Relaxed structures from a DFT study of interstitial Mg at the 90° Shockley partial in Si (Fd-3m)

They can include metastable forms and reference structures, such as a clean host or a free molecule. Learned potentials proposed many of the starting structures, and made any amorphous part.

The defect in the dipole's cell (MgSi576, charge +1, net moment 1 μB), relaxed in r2SCAN:
577
Lattice="18.8433 -18.9121 -0.0004 21.0148 18.9121 -0.0003 0 0 15.3992" pbc="T T T"
Si 16.478 -12.978 0.028
Si 23.092 -12.992 0.039
Si 18.69 -12.195 0.028
Si 25.263 -12.158 0.036
Si 11.935 -9.841 0.018
Si 7.472 -6.657 0.041
Si 9.7 -5.789 0.038
Si 30.76 3.405 0.023
Si 30.737 5.815 0.023
Si 32.968 6.676 0.028
Si 26.264 9.035 0.005
Si 28.495 9.857 0.022
Si 15.166 12.181 0.015
Si 21.757 12.203 0.026
Si 17.347 12.995 0.019
Si 23.972 12.99 0.036
Si 21.022 -16.153 0.084
Si 16.594 -15.336 0.06
Si 9.688 -3.373 0.06
Si 31.799 -2.913 0.058
Si 5.069 -2.752 0.093
Si 38.018 -0.392 0.12
Si 35.791 0.422 0.128
Si 35.404 2.774 0.055
Si 8.655 2.899 0.124
Si 4.353 3.568 0.091
Si 17.252 15.344 0.057
Si 23.875 15.35 0.073
Si 19.431 16.155 0.069
Si 4.752 -0.395 0.243
Si 2.501 0.402 0.164
Si 31.436 -0.628 0.403
Si 9.092 0.62 0.527
Si 29.237 -0.605 1.377
Si 11.357 0.631 1.427
Si 15.73 -0.394 1.697
Si 26.41 -3.569 1.833
Si 13.136 -3.472 1.823
Si 19.873 -3.543 1.837
Si 28.631 -2.851 1.76
Si 15.433 -2.739 1.823
Si 22.109 -2.748 1.834
Si 22.497 -0.409 1.849
Si 17.989 0.397 1.771
Si 18.286 2.745 1.825
Si 11.78 2.913 1.785
Si 20.526 3.546 1.845
Si 13.992 3.603 1.806
Si 14.055 5.943 1.842
Si 15.35 -12.189 1.948
Si 15.304 -9.823 1.918
Si 21.948 -9.845 1.918
Si 28.522 -9.795 1.865
Si 10.82 -9.019 1.946
Si 17.532 -9.048 1.912
Si 24.145 -9.039 1.909
Si 30.725 -6.762 1.851
Si 17.55 -6.687 1.875
Si 24.155 -6.695 1.876
Si 13.079 -5.852 1.874
Si 19.78 -5.903 1.871
Si 26.362 -5.912 1.853
Si 24.836 0.351 1.871
Si 25.045 2.71 1.89
Si 27.358 3.423 1.867
Si 27.377 5.825 1.902
Si 20.635 5.905 1.874
Si 29.621 6.643 1.943
Si 16.26 6.711 1.866
Si 22.871 6.688 1.889
Si 9.692 6.801 1.861
Si 29.615 9.042 1.944
Si 16.28 9.056 1.899
Si 22.903 9.053 1.917
Si 11.9 9.829 1.862
Si 25.134 9.836 1.926
Si 18.48 9.851 1.909
Si 18.445 12.205 1.942
Si 17.718 -16.139 1.997
Si 19.912 -15.347 2.002
Si 13.129 -12.98 1.955
Si 19.798 -12.992 1.961
Si 21.995 -12.198 1.958
Si 10.823 -6.618 1.95
Si 32.911 -5.967 1.95
Si 6.318 -5.89 1.972
Si 32.851 -3.632 1.998
Si 6.244 -3.518 2.008
Si 35.001 -2.766 1.988
Si 8.463 -2.65 2.021
Si 32.04 2.732 1.955
Si 5.448 2.768 2.028
Si 34.252 3.567 1.971
Si 7.575 3.662 2.037
Si 7.515 5.993 1.967
Si 25.109 12.209 1.957
Si 20.644 12.997 1.955
Si 20.544 15.353 1.991
Si 22.741 16.147 2.004
Si 1.439 -0.402 2.082
Si 34.803 -0.4 2.073
Si 32.61 0.414 2.111
Si 39.056 0.414 2.059
Si 5.813 0.421 2.196
Si 8.09 -0.311 2.385
Si 12.368 -0.304 3.421
Si 29.273 0.376 3.546
Si 14.659 0.409 3.598
Si 29.606 -3.69 3.71
Si 12.016 -2.646 3.739
Si 19.063 -0.403 3.696
Si 21.318 0.402 3.715
Si 14.998 2.752 3.722
Si 10.78 3.762 3.735
Si 18.627 -9.853 3.843
Si 25.227 -9.823 3.839
Si 20.837 -9.076 3.839
Si 14.187 -9.027 3.841
Si 27.425 -9.044 3.792
Si 14.197 -6.654 3.804
Si 20.838 -6.727 3.804
Si 27.415 -6.722 3.778
Si 23.044 -5.955 3.8
Si 29.631 -6.01 3.767
Si 16.447 -5.896 3.796
Si 23.075 -3.619 3.77
Si 16.534 -3.535 3.755
Si 25.276 -2.896 3.769
Si 18.792 -2.752 3.76
Si 28.644 2.687 3.759
Si 21.614 2.751 3.764
Si 17.221 3.542 3.751
Si 23.884 3.53 3.776
Si 17.326 5.899 3.786
Si 23.983 5.895 3.806
Si 10.785 6.067 3.774
Si 19.542 6.697 3.8
Si 26.238 6.659 3.806
Si 13.001 6.751 3.771
Si 26.263 9.044 3.844
Si 13 9.074 3.785
Si 19.574 9.055 3.831
Si 15.197 9.847 3.828
Si 21.79 9.844 3.843
Si 21.021 -16.152 3.937
Si 16.584 -15.343 3.916
Si 16.469 -12.986 3.883
Si 23.091 -12.992 3.89
Si 18.68 -12.208 3.881
Si 25.264 -12.157 3.885
Si 11.954 -9.813 3.87
Si 7.474 -6.659 3.891
Si 9.702 -5.79 3.889
Si 9.69 -3.373 3.91
Si 5.07 -2.751 3.945
Si 31.73 -2.781 3.896
Si 25.604 -0.601 3.935
Si 35.391 2.774 3.919
Si 30.873 3.511 3.879
Si 4.352 3.568 3.942
Si 30.792 5.885 3.872
Si 33.008 6.718 3.881
Si 28.498 9.854 3.872
Si 15.166 12.184 3.866
Si 21.758 12.204 3.876
Si 17.346 13 3.87
Si 23.973 12.991 3.886
Si 17.254 15.351 3.908
Si 23.876 15.352 3.925
Si 19.433 16.159 3.922
Si 31.528 -0.379 4.01
Si 38.004 -0.391 3.992
Si 2.497 0.402 4.021
Si 35.769 0.426 4.019
Si 8.654 2.9 3.975
Si 4.75 -0.393 4.097
Si 9.094 0.621 4.377
Si 27.745 -0.631 5.027
Si 11.36 0.631 5.276
Si 28.369 -2.963 5.536
Si 15.732 -0.395 5.547
Si 17.991 0.395 5.618
Si 11.781 2.912 5.634
Si 27.32 3.428 5.646
Si 28.521 -9.79 5.716
Si 24.097 -6.756 5.734
Si 30.728 -6.763 5.689
Si 17.539 -6.697 5.73
Si 26.306 -6.045 5.722
Si 13.077 -5.854 5.726
Si 19.767 -5.915 5.728
Si 26.225 -3.743 5.713
Si 19.85 -3.557 5.699
Si 13.136 -3.474 5.673
Si 22.074 -2.761 5.702
Si 15.433 -2.741 5.674
Si 22.272 -0.404 5.682
Si 24.485 0.389 5.716
Si 18.285 2.743 5.672
Si 24.98 2.714 5.687
Si 20.524 3.544 5.689
Si 13.995 3.601 5.654
Si 27.358 5.826 5.708
Si 14.057 5.941 5.691
Si 20.636 5.904 5.72
Si 16.262 6.709 5.715
Si 22.871 6.689 5.732
Si 9.693 6.804 5.711
Si 16.281 9.054 5.746
Si 11.901 9.827 5.707
Si 13.116 -12.997 5.815
Si 19.788 -13.004 5.813
Si 15.34 -12.201 5.806
Si 21.983 -12.217 5.811
Si 21.925 -9.872 5.771
Si 15.297 -9.833 5.773
Si 17.524 -9.058 5.766
Si 24.118 -9.084 5.765
Si 10.817 -9.025 5.798
Si 10.821 -6.621 5.803
Si 6.319 -5.891 5.821
Si 32.896 -5.93 5.775
Si 32.833 -3.579 5.815
Si 34.994 -2.757 5.834
Si 32.008 2.721 5.847
Si 34.231 3.547 5.844
Si 7.515 5.996 5.817
Si 29.611 6.626 5.79
Si 29.612 9.031 5.798
Si 22.903 9.053 5.763
Si 25.135 9.836 5.771
Si 18.48 9.853 5.759
Si 18.444 12.207 5.793
Si 25.11 12.208 5.806
Si 20.644 12.998 5.805
Si 20.541 15.354 5.843
Si 17.71 -16.145 5.852
Si 19.905 -15.356 5.855
Si 6.247 -3.518 5.858
Si 8.465 -2.65 5.871
Si 1.432 -0.403 5.94
Si 34.675 -0.408 5.928
Si 39.044 0.41 5.925
Si 5.449 2.769 5.878
Si 7.577 3.663 5.887
Si 22.739 16.147 5.856
Si 5.816 0.422 6.047
Mg 30.05 -1.048 6.1
Si 32.413 0.387 6.102
Si 8.093 -0.311 6.236
Si 12.371 -0.304 7.271
Si 27.775 0.319 7.306
Si 14.663 0.408 7.449
Si 29.567 -3.68 7.534
Si 27.411 -6.748 7.648
Si 29.613 -6.009 7.582
Si 16.433 -5.909 7.65
Si 23.126 -3.563 7.635
Si 16.521 -3.546 7.611
Si 18.774 -2.759 7.621
Si 25.334 -2.776 7.635
Si 12.017 -2.646 7.59
Si 19.019 -0.405 7.574
Si 25.544 -0.422 7.615
Si 21.252 0.408 7.61
Si 28.368 2.63 7.594
Si 15 2.752 7.572
Si 21.603 2.752 7.615
Si 17.222 3.54 7.6
Si 23.877 3.533 7.617
Si 10.783 3.762 7.584
Si 17.328 5.897 7.634
Si 10.787 6.067 7.623
Si 26.238 6.649 7.645
Si 13.003 6.75 7.619
Si 19.544 6.695 7.649
Si 13.001 9.073 7.631
Si 16.467 -12.989 7.737
Si 23.09 -12.996 7.742
Si 18.68 -12.207 7.733
Si 25.262 -12.163 7.739
Si 11.925 -9.856 7.722
Si 18.631 -9.849 7.697
Si 25.224 -9.832 7.695
Si 14.164 -9.054 7.693
Si 20.843 -9.063 7.692
Si 27.426 -9.064 7.653
Si 7.473 -6.661 7.741
Si 14.183 -6.673 7.656
Si 20.852 -6.708 7.66
Si 23.062 -5.916 7.657
Si 9.702 -5.79 7.739
Si 30.719 3.357 7.736
Si 30.716 5.782 7.729
Si 23.978 5.897 7.652
Si 32.951 6.656 7.734
Si 26.262 9.037 7.687
Si 19.574 9.054 7.679
Si 21.791 9.842 7.692
Si 15.193 9.857 7.666
Si 28.495 9.852 7.721
Si 15.155 12.199 7.696
Si 21.758 12.203 7.725
Si 17.34 13.003 7.719
Si 23.973 12.99 7.735
Si 21.02 -16.155 7.788
Si 16.578 -15.347 7.772
Si 9.691 -3.374 7.76
Si 31.745 -2.855 7.772
Si 5.071 -2.752 7.795
Si 37.951 -0.396 7.839
Si 35.384 2.767 7.778
Si 8.657 2.9 7.824
Si 4.351 3.565 7.794
Si 17.242 15.355 7.759
Si 23.877 15.351 7.774
Si 19.422 16.158 7.771
Si 4.752 -0.395 7.947
Si 2.498 0.4 7.872
Si 35.69 0.408 7.871
Si 31.355 -0.538 8.182
Si 9.1 0.621 8.227
Si 28.996 -0.568 9.117
Si 11.366 0.632 9.127
Si 15.719 -0.396 9.41
Si 30.715 -6.755 9.528
Si 26.404 -3.594 9.539
Si 13.133 -3.477 9.525
Si 28.607 -2.856 9.474
Si 15.428 -2.743 9.53
Si 22.321 -0.397 9.528
Si 17.971 0.398 9.493
Si 24.553 0.406 9.547
Si 18.283 2.745 9.527
Si 11.784 2.913 9.484
Si 20.523 3.547 9.545
Si 27.256 3.47 9.534
Si 13.998 3.601 9.506
Si 14.058 5.942 9.541
Si 11.896 9.832 9.546
Si 15.29 -9.841 9.622
Si 21.944 -9.85 9.621
Si 28.523 -9.805 9.572
Si 17.519 -9.06 9.616
Si 10.81 -9.032 9.648
Si 24.139 -9.045 9.614
Si 17.538 -6.699 9.58
Si 24.147 -6.703 9.581
Si 32.901 -5.97 9.632
Si 13.073 -5.858 9.576
Si 19.767 -5.911 9.58
Si 26.352 -5.931 9.563
Si 19.857 -3.554 9.551
Si 22.083 -2.75 9.558
Si 24.949 2.741 9.555
Si 20.634 5.905 9.573
Si 27.335 5.851 9.577
Si 29.594 6.618 9.644
Si 16.263 6.71 9.56
Si 22.87 6.689 9.583
Si 9.695 6.793 9.563
Si 29.608 9.025 9.646
Si 16.28 9.057 9.587
Si 22.902 9.052 9.613
Si 25.135 9.832 9.618
Si 18.481 9.85 9.607
Si 18.442 12.205 9.639
Si 17.713 -16.144 9.701
Si 19.908 -15.351 9.704
Si 13.099 -13.014 9.663
Si 19.795 -12.996 9.663
Si 15.326 -12.21 9.653
Si 21.991 -12.202 9.66
Si 10.819 -6.626 9.652
Si 6.318 -5.892 9.67
Si 32.836 -3.64 9.69
Si 6.247 -3.519 9.707
Si 34.976 -2.756 9.684
Si 8.465 -2.651 9.72
Si 31.965 2.684 9.693
Si 5.451 2.766 9.727
Si 34.195 3.529 9.687
Si 7.577 3.66 9.737
Si 7.516 5.99 9.669
Si 25.11 12.205 9.653
Si 20.642 12.994 9.653
Si 20.539 15.352 9.689
Si 22.737 16.144 9.704
Si 1.421 -0.407 9.781
Si 34.634 -0.406 9.824
Si 39.026 0.406 9.761
Si 5.821 0.42 9.894
Si 32.362 0.357 10.043
Si 8.097 -0.312 10.083
Si 12.37 -0.305 11.127
Si 27.946 0.315 11.136
Si 14.661 0.409 11.312
Si 29.634 -3.737 11.406
Si 12.014 -2.647 11.441
Si 19.049 -0.402 11.426
Si 25.687 -0.402 11.403
Si 28.382 2.643 11.445
Si 15.002 2.753 11.426
Si 10.782 3.759 11.435
Si 18.637 -9.844 11.544
Si 25.226 -9.828 11.541
Si 14.165 -9.052 11.542
Si 20.85 -9.053 11.54
Si 27.422 -9.052 11.495
Si 14.185 -6.671 11.506
Si 20.869 -6.697 11.506
Si 27.416 -6.734 11.483
Si 29.629 -6.041 11.456
Si 16.436 -5.906 11.5
Si 23.082 -5.895 11.501
Si 16.527 -3.543 11.462
Si 23.174 -3.542 11.472
Si 18.784 -2.755 11.472
Si 25.392 -2.747 11.457
Si 21.295 0.407 11.462
Si 21.601 2.755 11.474
Si 17.226 3.543 11.457
Si 23.863 3.545 11.487
Si 17.328 5.902 11.487
Si 23.971 5.905 11.511
Si 10.787 6.063 11.476
Si 19.547 6.692 11.504
Si 26.226 6.669 11.509
Si 13 6.754 11.466
Si 26.256 9.048 11.544
Si 12.996 9.079 11.477
Si 19.575 9.051 11.531
Si 15.198 9.838 11.517
Si 21.793 9.836 11.546
Si 21.025 -16.154 11.634
Si 16.573 -15.347 11.615
Si 16.466 -12.988 11.582
Si 23.093 -12.993 11.59
Si 18.68 -12.203 11.58
Si 25.263 -12.16 11.586
Si 11.927 -9.853 11.571
Si 7.472 -6.661 11.59
Si 9.7 -5.791 11.588
Si 9.689 -3.375 11.61
Si 31.764 -2.879 11.63
Si 5.07 -2.754 11.642
Si 35.377 2.761 11.619
Si 30.722 3.375 11.588
Si 4.355 3.567 11.641
Si 30.719 5.792 11.579
Si 32.952 6.66 11.582
Si 28.493 9.852 11.57
Si 15.165 12.171 11.55
Si 21.758 12.198 11.575
Si 17.34 12.999 11.566
Si 23.974 12.983 11.585
Si 23.876 15.345 11.622
Si 17.241 15.351 11.603
Si 19.422 16.156 11.616
Si 37.965 -0.396 11.692
Si 2.503 0.401 11.708
Si 35.71 0.403 11.727
Si 8.656 2.898 11.674
Si 4.754 -0.396 11.789
Si 31.304 -0.602 11.993
Si 9.095 0.62 12.077
Si 29.046 -0.605 12.955
Si 11.357 0.631 12.978
Si 28.634 -2.886 13.312
Si 15.739 -0.395 13.264
Si 18.004 0.396 13.35
Si 11.782 2.911 13.335
Si 28.521 -9.795 13.417
Si 30.73 -6.774 13.393
Si 17.549 -6.692 13.428
Si 24.156 -6.697 13.426
Si 13.075 -5.855 13.425
Si 19.781 -5.903 13.426
Si 26.361 -5.928 13.404
Si 26.423 -3.591 13.374
Si 13.134 -3.474 13.374
Si 19.881 -3.544 13.395
Si 15.43 -2.74 13.378
Si 22.116 -2.74 13.394
Si 22.402 -0.392 13.37
Si 24.662 0.403 13.361
Si 18.291 2.745 13.384
Si 24.979 2.746 13.404
Si 20.533 3.54 13.411
Si 27.278 3.486 13.38
Si 13.993 3.607 13.354
Si 14.054 5.948 13.39
Si 20.638 5.9 13.431
Si 27.344 5.861 13.43
Si 16.261 6.712 13.415
Si 9.692 6.801 13.411
Si 16.279 9.057 13.446
Si 11.901 9.821 13.406
Si 17.721 -16.14 13.542
Si 19.914 -15.346 13.549
Si 13.105 -13.01 13.508
Si 19.8 -12.991 13.509
Si 15.331 -12.205 13.5
Si 21.995 -12.198 13.507
Si 15.296 -9.836 13.47
Si 21.949 -9.845 13.468
Si 17.526 -9.054 13.464
Si 10.813 -9.025 13.496
Si 24.143 -9.039 13.461
Si 10.82 -6.622 13.501
Si 32.917 -5.989 13.482
Si 6.317 -5.892 13.52
Si 32.872 -3.664 13.523
Si 34.998 -2.763 13.539
Si 31.981 2.667 13.532
Si 34.203 3.532 13.531
Si 7.515 5.992 13.517
Si 29.6 6.633 13.492
Si 22.876 6.68 13.45
Si 22.904 9.047 13.472
Si 29.61 9.035 13.496
Si 25.136 9.828 13.481
Si 18.479 9.85 13.457
Si 18.442 12.203 13.487
Si 25.109 12.203 13.509
Si 20.643 12.993 13.502
Si 20.539 15.349 13.536
Si 6.244 -3.519 13.556
Si 8.463 -2.651 13.569
Si 1.444 -0.405 13.622
Si 39.065 0.413 13.595
Si 5.449 2.767 13.577
Si 7.576 3.661 13.586
Si 22.737 16.143 13.55
Si 34.653 -0.412 13.672
Si 5.815 0.42 13.743
Si 32.375 0.325 13.821
Si 8.091 -0.313 13.933
Si 12.365 -0.304 14.972
Si 28.093 0.335 14.987
Si 25.803 -0.408 15.238
Si 14.654 0.411 15.151
Si 27.422 -9.046 15.345
Si 27.418 -6.726 15.331
Si 29.633 -6.035 15.309
Si 16.442 -5.901 15.345
Si 23.091 -5.89 15.346
Si 29.643 -3.727 15.262
Si 16.533 -3.538 15.305
Si 23.189 -3.534 15.315
Si 18.792 -2.751 15.312
Si 25.414 -2.744 15.293
Si 12.014 -2.646 15.289
Si 19.1 -0.404 15.281
Si 21.378 0.392 15.323
Si 21.633 2.745 15.335
Si 28.432 2.669 15.284
Si 14.996 2.755 15.272
Si 17.219 3.545 15.304
Si 10.78 3.761 15.284
Si 17.325 5.902 15.337
Si 10.785 6.066 15.324
Si 13.001 6.753 15.321
Si 12.998 9.076 15.337
Si 18.644 -9.837 15.392
Si 25.227 -9.825 15.389
Si 14.172 -9.043 15.389
Si 20.857 -9.048 15.387
Si 14.19 -6.664 15.353
Si 20.877 -6.691 15.353
Si 23.909 3.511 15.36
Si 23.99 5.882 15.375
Si 26.246 6.645 15.379
Si 19.542 6.697 15.352
Si 19.573 9.055 15.38
Si 15.197 9.845 15.377
Si 21.789 9.842 15.395
